Within r²SCAN, AsNOSi2 [P2_1, monoclinic] is found to have a cell volume per atom of 16 Å³ per atom.

GeNiPt5Si2 [Amm2, orthorhombic] was studied in PET-OMat-S (machine-learned potential) (remark: without LO-TO splitting), where its highest-frequency Γ mode without LO–TO splitting equals 420 cm⁻¹.

The (010) surface of ZrGe [Cmcm] (10.1 Å film) was studied in r2SCAN+SOC, where its DOS within ~0.2 eV of E_F equals 0.601 states/eV per atom.

The P(Se) defect (site 3 of 3) in AuSe5Y6 [C2/m, monoclinic] (20% P) was studied in r²SCAN, where its DOS within ~0.4 eV of E_F equals 0.407 states/eV per atom.

Within r2SCAN+rVV10, CdHg2Se5Zn2 [Imm2, orthorhombic] is found to have a cell volume per atom of 26 Å³ per atom.

Within GGA-PBEsol, the C(O) defect (site 1 of 2) in trirutile O6Ta2V (1 in 24) (remark: not the ground state) is found to have a cell spin magnetic moment of 10 μ_B and a highest spin moment of any atom of 1.901 μ_B.

Au4Nb(110) [I4/m, tetragonal] (9.0 Å film) was studied in vdW-DF-C09 (remark: doubtful: it includes the strain energy of another functional's geometry), where its surface energy σ equals 1.9 J/m².

Cl5CrFLa [I4mm, tetragonal] was studied in PBEsol+U (remark: doubtful), where its CBM effective mass equals 0.97 m_e.

The Ag(Pd) defect (site 3 of 3) in P2Pd8Sb [C2/m, monoclinic] (6.25% Ag) was studied in GGA-PBEsol, where its DOS within ~0.4 eV of E_F equals 0.374 states/eV per atom.

Within r²SCAN, Ba2Bi3O2Sr4(101) [I4/mmm, tetragonal] (9.9 Å film) is found to have a DOS within ~0.2 eV of E_F of 0.722 states/eV per atom.

The neutral V(S) defect (site 2 of 2) in K2Mn3S4 [P2/c, monoclinic] (36-atom cell) was studied in r2SCAN+rVV10 (remark: not the ground state), where its cell spin magnetic moment equals 60 μ_B and its highest spin moment of any atom equals 4.466 μ_B.

Ni2SeTeY7 [Imm2, orthorhombic] was studied in r²SCAN, where its mass per unit volume equals 5.572 g/cm3, its mean NN distance equals 2.899 Å, its cell length a equals 3.859 Å, its cell parameter along the b axis equals 15.37 Å, its unit cell dimension c equals 9.510 Å and its mean separation ⟨d⟩ between tellurium and its 7 closest neighbors equals 3.156 Å.